When the reaction Ru(C6H6)(chd)* → Ru(cyclo[CCHCHCHCHCH])(chd)* + H* on Ru(0001) precovered with 3.8 CO per nm² (1.59 nm² cell, chd: 1,3-cyclohexadiene) is calculated with RPBE//rev-vdW-DF2 (remark: the clean surface's cell may differ in width), the energy of the transition state less that on the clean surface, both relative to the gas is 0.13 eV.

When the reaction Rh(CH2CHCHCH2)(Cp)* → Rh(CH2CHCCH2)(Cp)* + H* on Rh(211) precovered with 11.2 H per nm² (surface cell area 1.78 nm²) is calculated with rev-vdW-DF2 (remark: this method missed its lab check on clean surfaces' barriers; it binds differently on the clean surface), the energy of the transition state less that on the clean surface, both relative to the gas is 0.58 eV.

We ran RPBE//rev-vdW-DF2 on the reaction H2* → 2 H* on Al-terminated θ-CuAl2(001) precovered with 2.7 (Cp) per nm² (surface cell area 1.83 nm²) (remark: the clean surface's cell may differ in width) and found that its energy of the transition state less that on the clean surface, both relative to the gas is 0.68 eV.

When the reaction MoF6* → MoF5* + F* on Mo(110) precovered with 23.2 B per nm² (1.12 nm² cell) is calculated with rev-vdW-DF2 (remark: this method missed its lab check on clean surfaces' barriers; only an estimate, as no saddle converged; the clean surface's value is doubtful), the energy of the transition state less that on the clean surface, both relative to the gas is 1.29 eV.

When the reaction Ir(MeCp)(chd)* → Ir(chd)* + (MeCp)* on Ir(111) precovered with 3.7 NH per nm² (1.61 nm² cell, chd: 1,3-cyclohexadiene) is calculated with RPBE//rev-vdW-DF2 (remark: the search may have missed a lower arrangement of the layer; the clean surface's value is doubtful; DFT didn't follow the whole path; it binds differently on the clean surface), the energy of the transition state less that on the clean surface, both relative to the gas is 0.54 eV.

We ran optB88-vdW//rev-vdW-DF2 on the reaction Ni(CH2CHCH2)(Cp)* → Ni(Cp)* + CH2CHCH2* on Al/Ni-terminated NiAl(110) precovered with 2.1 CH2CHCH2 per nm² (surface cell area 0.94 nm²) (remark: the same calculation in rev-vdW-DF2 missed its lab check on clean surfaces' barriers; DFT didn't follow the whole path; the clean surface's value is doubtful) and found that its energy of the transition state less that on the clean surface, both relative to the gas is -0.51 eV.

We ran optB88-vdW//rev-vdW-DF2 on H transfer to the surface (H₂O* → OH* + H*) on the Si-terminated (112) slab of tetragonal MoSi₂ with a preadsorbed O layer of 12.1 atoms nm⁻² (surface cell area 1.24 nm²) (remark: the same calculation in rev-vdW-DF2 missed its lab check on clean surfaces' barriers; the layer has a lower arrangement that the search missed; the surface itself rearranges; may include a further rebuilding of the surface) and found that its energy of the transition state less that on the clean surface, both relative to the gas is -0.56 eV.

When the formation of Co(NO)* and CO* from Co(CO)(NO)* on the Co/Si-terminated (100) facet of CoSi already carrying 15.4 Si adatoms per nm² (surface cell area 1.17 nm²) is calculated with optB88-vdW//rev-vdW-DF2 (remark: the same calculation in rev-vdW-DF2 missed its lab check on clean surfaces' barriers; the clean surface was searched harder than the layer), the energy of the transition state less that on the clean surface, both relative to the gas is 0.96 eV.